Simulation summary

C(CHCH2)CHCHCHCH ring adsorbed on Rh(211) by rev-vdW-DF2 => shortest C-Rh distance (adsorbate C, surface Rh) 2.11 Å, longest carbon-carbon bond length in the adsorbate 1.48 Å